Calculated properties

aniline adsorbed on hydroxylated monoclinic HfO2(-111), with 2.3 terminal OH and 2.3 bridging OH per nm², molecular adsorbate, areal density 0.76 nm⁻²; RPBE-D3//r²SCAN+rVV10 (remark: not checked against measurements); adsorption energy (negative if bound) -1.49 eV
amorphous InGaZnO4 generated with a cooling rate of 270 K/ps, Zn atom (bonded to 4 O; 2.78 Å from the defect) at interstitial H (charge +1; as a hydroxyl; nearest metals Ga at 2.3 Å, Zn at 2.5 Å, Zn at 2.6 Å, Ga at 2.6 Å and Zn at 2.8 Å); r2SCAN meta-GGA (remark: such values missed their lab check; a learned potential made the glass; includes a lasting rearrangement of the glass; the sign means little, as η is near 1); ⁶⁷Zn quadrupole coupling constant (C_Q) 18.0 MHz; asymmetry ηQ of the quadrupole coupling tensor 0.93
amorphous SiO2 surface bearing 4.1 OH groups per nm², reaction O-H* + Ru(EtCp)2 → O-Ru(EtCp)* + EtCpH (Ru(EtCp)2 = bis(ethylcyclopentadienyl)ruthenium) at a full inhibitor layer of acetylacetone (enol) (bound by Hacac → C5H7O2* + H*; 0.7 per nm²), 1.45 nm² supercell, gas pressure 10 Pa; transition-state theory on r²SCAN+rVV10 (remark: not checked against measurements; one patch of a glass that a learned potential made; the slab has a lower form; with estimated vibrations); Arrhenius Ea of the reaction from the adsorbed state at 250 °C 1.98 eV; log10 of the prefactor of the reaction from the adsorbed state in s⁻¹ at 250 °C 11.1; decadic logarithm of the rate coefficient in s⁻¹ for reaction out of the adsorbed state at 250 °C -8.0; decadic logarithm of the reverse reaction rate constant, k in s⁻¹, at 250 °C 1.7; Arrhenius-form activation energy for release of the gaseous product from the surface at 250 °C 2.08 eV; base-10 logarithm of the Arrhenius A factor for release of the gaseous product from the surface, in s⁻¹, at 250 °C 17.7